compound & space group & system & method & remark & result \\
\hline
Ag$_{3}$AuS$_{2}$ & R32 & - & HLE16 & - & theoretical minimum vertical band gap 2.341 eV \\
YSnSb$_{2}$ & P4/mmm & - & r²SCAN & - & N(E) within ~0.4 eV of E$_{F}$ 0.466 states/eV per atom \\
Ni$_{4}$GaAlSn$_{2}$ & Pmmm & - & MACE-MPA-0 (machine-learned potential) & - & G$_{VRH}$ 26.89 GPa; E$_{Hill}$ 75.29 GPa; ν (Hill average) 0.400; longitudinal acoustic velocity (polycrystalline average) 4.400 km/s; polycrystalline transverse sound velocity 1.795 km/s; θ$_{D}$ from elastic constants 250.1 K \\
ZrSb$_{2}$O$_{6}$F$_{2}$ & P$\bar{3}$m1 & - & SevenNet-0+D3(BJ) (machine-learned potential) & - & G$_{VRH}$ 24.87 GPa; E$_{Hill}$ 63.60 GPa; elastic stiffness constant C$_{11}$ 148.7 GPa; elastic stiffness constant C$_{12}$ 73.71 GPa; elastic stiffness constant C$_{13}$ 29.57 GPa; elastic stiffness constant C$_{33}$ 29.98 GPa \\
Cs$_{3}$F$_{2}$Cl & P$\bar{3}$m1 & - & WC & - & electron effective mass m* 0.42 m_0 \\
ZrVSn & I4/mmm & - & HSE06 & - & K$_{0}$ 136 GPa \\
Al$_{4}$P$_{2}$AsSb & Pmm2 & under an applied pressure of 1 GPa & HSE06 & - & theoretical minimum vertical band gap 1.304 eV \\
BiGaO3 & Cm & at 12 GPa & LDA & doubtful: the cell may not be fully relaxed & mean high-frequency relative permittivity 6.013 \\
BiInSb$_{2}$S$_{6}$ & R3m & - & optB88-vdW & - & theoretical band gap 0.70 eV \\
CsBeAs & P4/nmm & - & PBEsol & without LO-TO splitting & highest optical phonon frequency at Γ 493 cm^-1 \\
NiSi$_{2}$P$_{3}$ & Imm2 & - & r²SCAN & - & N(E) within ~0.2 eV of E$_{F}$ 0.221 states/eV per atom; Drude ħω_p (rms average over x, y and z) 2.621 eV; (ρλ)_avg over directions 35.05 10⁻¹⁶ Ω m² \\
half-Heusler ZrRhBi & - & - & SCAN & - & volume 21.6 Å3/atom \\
Ir$_{4}$NiSi$_{2}$ & R$\bar{3}$m & under biaxial strain of +3% in the (0001) plane & vdW-DF2 & - & N(E) within ~0.2 eV of E$_{F}$ 0.631 states/eV per atom \\
LaNi$_{3}$Cu$_{2}$ & P6/mmm & (0001)-plane biaxial strain: +2.4%, cell clamped out of plane & MS-B86bl & - & N(E) within ~0.2 eV of E$_{F}$ 0.626 states/eV per atom \\
BeMg$_{2}$Zn$_{2}$Te$_{5}$ & R3m & - & r²SCAN & doubtful: two programs disagree under PBEsol & c lattice constant 53.91 Å \\
Sc$_{2}$TeS & R3m & - & HSE06 & - & theoretical band gap 0.00 eV \\
Ta$_{2}$Cu & P2$_{1}$/m & - & HISS & without LO-TO splitting & highest optical phonon frequency at Γ 214 cm^-1 \\
Mg$_{5}$S$_{3}$Se$_{2}$ & Cm & under biaxial strain of -2.4% in the (001) plane & PBEsol & - & volume 23.5 Å3/atom \\
HfTi$_{2}$Au & P4/mmm & in the HfZr$_{2}$Au lattice & MS-B86bl & - & theoretical band gap 0.00 eV \\
Mg$_{4}$CuGa & I422 & under biaxial strain of -3% in the (100) plane & HSE06 & - & volume 19.1 Å3/atom \\
AgAlO2 & Pna21 & - & mBEEF & - & theoretical minimum vertical band gap 1.632 eV \\
InAl$_{3}$N$_{3}$As & Pm & - & PBEsol & - & heat of formation -0.68 eV per atom \\
HgCd$_{3}$S$_{2}$Te$_{2}$ & P3m1 & in the HgZn$_{3}$S$_{2}$Te$_{2}$ lattice & r²SCAN & - & avg. NN distance r$_{NN}$ 2.490 Å; ⟨d⟩ from the Cd site to its 4 NNs 2.542 Å \\
Cr2Co & Fd-3m & -1.5% biaxial strain in the (111) plane, other dimensions held & PBEsol & - & lowest q = 0 optical phonon frequency ν$_{opt}$ (minus sign if imaginary) 142.1 cm^-1 \\